Calculated properties

At the vdW-DF3-opt2 level, Si substituting for C in Mo2GaC MAX phase in P63/mmc (1 in 8) shows a mean density of states in a window of roughly ±0.4 eV centred on E<sub>F</sub> of 0.559 states/eV per atom.

At the r2SCAN level, a neutral missing La atom (6-fold site) in C<sub>2</sub>La<sub>3</sub>N<sub>3</sub>Rh<sub>2</sub> in I4/mmm, #139 (50-atom cell) shows a mean density of states in a window of roughly ±0.4 eV centred on E<sub>F</sub> of 0.249 states/eV per atom.

At the HSEsol level, a neutral missing Hf atom in C<sub>2</sub>HfN<sub>3</sub>Ti<sub>4</sub> in R3m, #160 (40-atom cell) shows a mean density of states in a window of roughly ±0.4 eV centred on E<sub>F</sub> of 0.208 states/eV per atom.

According to vdW-DF-C09, C<sub>7</sub>Ta<sub>5</sub>TiW in R3m, #160 has a mean density of states in a window of roughly ±0.4 eV centred on E<sub>F</sub> of 0.329 states/eV per atom.

At the r2SCAN+SOC level, Ir substituting for Pt (site 3 of 4) in Mg2RuPt9 in P4/mmm (1 in 18) shows a mean density of states in a window of roughly ±0.4 eV centred on E<sub>F</sub> of 0.874 states/eV per atom.

At the r2SCAN+D3(BJ)-ATM level, Cu<sub>3</sub>Rh<sub>3</sub>S<sub>8</sub> in R-3m, #166 shows a mean density of states in a window of roughly ±0.4 eV centred on E<sub>F</sub> of 0.623 states/eV per atom.

At the WC level, MnN<sub>3</sub>Zn<sub>2</sub> in Cmc2<sub>1</sub>, #36 (remark: not the ground state) shows a mean density of states in a window of roughly ±0.4 eV centred on E<sub>F</sub> of 0.302 states/eV per atom, a spin polarisation near the Fermi level of -8.09 % and a maximum site-projected spin moment of 1.641 μB.

According to HSE06, B<sub>2</sub>CoNb in Pnma, #62 has a mean density of states in a window of roughly ±0.4 eV centred on E<sub>F</sub> of 0.301 states/eV per atom.

At the r2SCAN level, tetragonal Ba122 in I4/mmm, #139 shows a mean density of states in a window of roughly ±0.4 eV centred on E<sub>F</sub> of 0.751 states/eV per atom.

At the HSE06 level, a neutral Pd vacancy (site 2 of 5) in ZrTi3Pd12 in P4/mmm (32-atom cell) shows a mean density of states in a window of roughly ±0.4 eV centred on E<sub>F</sub> of 0.530 states/eV per atom.

According to HISS, famatinite Cu<sub>3</sub>S<sub>4</sub>Sb has a mean density of states in a window of roughly ±0.4 eV centred on E<sub>F</sub> of 0.000 states/eV per atom.

At the r2SCAN+SOC level, a neutral missing Mg atom in Au<sub>6</sub>Mg in P4/mmm, #123 (28-atom cell) shows a mean density of states in a window of roughly ±0.4 eV centred on E<sub>F</sub> of 0.262 states/eV per atom.

According to PBEsol, Mo substituting for Sr in cubic perovskite SrFeO3 in Pm-3m (1 in 7) has a mean density of states in a window of roughly ±0.4 eV centred on E<sub>F</sub> of 0.374 states/eV per atom, a spin polarisation near the Fermi level of -44.72 %, a net spin magnetisation per cell of 21.14 μB and a maximum site-projected spin moment of 2.676 μB.

According to r2SCAN, Sb<sub>4</sub>Y<sub>2</sub>Zn in P-4m2, #115 has a mean density of states in a window of roughly ±0.4 eV centred on E<sub>F</sub> of 0.275 states/eV per atom.

At the HSE06 level, Zn-site Cd in AuPd<sub>8</sub>Zn<sub>2</sub> in Immm, #71 (1 in 6) shows a mean density of states in a window of roughly ±0.4 eV centred on E<sub>F</sub> of 0.620 states/eV per atom.

According to OFR2, neutral He at an interstitial site in Hf<sub>4</sub>N<sub>3</sub>Si in P6<sub>3</sub>/mmc, #194 (64-atom cell) has a mean density of states in a window of roughly ±0.4 eV centred on E<sub>F</sub> of 0.352 states/eV per atom.

At the PBEsol level, Sr-site K (site 2 of 2) in BaCuSr<sub>2</sub> in R3m, #160 (1 in 14) shows a mean density of states in a window of roughly ±0.4 eV centred on E<sub>F</sub> of 1.036 states/eV per atom.

At the LDA level, Ti4Ni5Ag3Al4 in P-43m shows a mean density of states in a window of roughly ±0.4 eV centred on E<sub>F</sub> of 0.628 states/eV per atom.

At the PBEsol level, a neutral missing Pd atom (site 1 of 2) in GaPd<sub>3</sub>Pt<sub>12</sub> in P4/mmm, #123 (32-atom cell) shows a mean density of states in a window of roughly ±0.4 eV centred on E<sub>F</sub> of 1.162 states/eV per atom.

At the LDA (VWN) level, La4PtPd3 in Pmm2 shows a mean density of states in a window of roughly ±0.4 eV centred on E<sub>F</sub> of 0.769 states/eV per atom.

At the SOGGA level, C<sub>5</sub>Hf<sub>6</sub>N<sub>3</sub>Ta<sub>2</sub> in Pm, #6 shows a mean density of states in a window of roughly ±0.4 eV centred on E<sub>F</sub> of 0.270 states/eV per atom.

According to PBEsol, Cu-site Ni (site 2 of 3) in AuCu<sub>3</sub>Pd<sub>4</sub> in P4/mmm, #123 (1 in 12) has a mean density of states in a window of roughly ±0.4 eV centred on E<sub>F</sub> of 0.955 states/eV per atom, a spin polarisation near the Fermi level of -7.55 %, a net spin magnetisation per cell of 1.198 μB and a maximum site-projected spin moment of 0.667 μB.

According to mBEEF, a neutral Ta-on-W antisite defect in Ta<sub>2</sub>V<sub>3</sub>W in R-3m, #166 (24-atom cell) has a mean density of states in a window of roughly ±0.4 eV centred on E<sub>F</sub> of 0.886 states/eV per atom.

At the r2SCAN level, a neutral Mo-on-Cu antisite defect (next to 9 Al and 3 Mo) in Al<sub>8</sub>Cu<sub>2</sub>MoNb in P312, #149 (36-atom cell) shows a mean density of states in a window of roughly ±0.4 eV centred on E<sub>F</sub> of 0.499 states/eV per atom.

According to PBEsol, a neutral native B interstitial in BCaPt<sub>3</sub> in Pm, #6 (30-atom cell) has a mean density of states in a window of roughly ±0.4 eV centred on E<sub>F</sub> of 0.267 states/eV per atom.

At the HSE06 level, Ti-site Hf in Al<sub>16</sub>Rh<sub>7</sub>Ti<sub>6</sub> in Fm-3m, #225 (1 in 6) shows a mean density of states in a window of roughly ±0.4 eV centred on E<sub>F</sub> of 0.393 states/eV per atom.

According to PBEsol, CaCuIn<sub>4</sub> in P2<sub>1</sub>/m, #11 has a mean density of states in a window of roughly ±0.4 eV centred on E<sub>F</sub> of 0.311 states/eV per atom.

According to r2SCAN, a neutral missing Ca atom in CaO<sub>4</sub>Pd<sub>2</sub> in I4<sub>1</sub>/a, #88 (28-atom cell) has a mean density of states in a window of roughly ±0.4 eV centred on E<sub>F</sub> of 0.772 states/eV per atom.

At the r2SCAN+rVV10 level, Co-site Fe (site 4 of 8) in Co<sub>4</sub>CuNi in P3m1, #156 (4.17% Fe) shows a mean density of states in a window of roughly ±0.4 eV centred on E<sub>F</sub> of 0.735 states/eV per atom, a spin polarisation near the Fermi level of -63.19 %, a net spin magnetisation per cell of 47.3 μB and a maximum site-projected spin moment of 2.820 μB.

At the TM level, S-site Te in dihafnium sulfide in P6<sub>3</sub>/mmc, #194 (1 in 8) shows a mean density of states in a window of roughly ±0.4 eV centred on E<sub>F</sub> of 0.449 states/eV per atom.

At the BEEF-vdW level, Ta-site vanadium in HfSe<sub>6</sub>SnTa in P3m1, #156 (1 in 4) (remark: doubtful: the average over energy may be far from the value at the Fermi level itself, and can even change the other way) shows a mean density of states in a window of roughly ±0.4 eV centred on E<sub>F</sub> of 0.227 states/eV per atom and a spin polarisation near the Fermi level of 25.24 %.

According to optB88-vdW, O-site N in AlLa<sub>2</sub>OSr in P2/m, #10 (1 in 6) has a mean density of states in a window of roughly ±0.4 eV centred on E<sub>F</sub> of 0.561 states/eV per atom.